First-principles data

As₁₆Si₉Te₄Zn₁₀ (space group No. 82)
functional: r2SCANh
computed Eg: 1.9 eV

MgTa2S4 (space group Pnnm)
functional: HSE06
computed Eg: 0.9 eV